Computed values

ScV2O6 in No. 7 / r2SCAN+U / formation energy -2.77 eV/atom
TaRuSb in No. 216 / r2SCANh / formation energy -0.57 eV/atom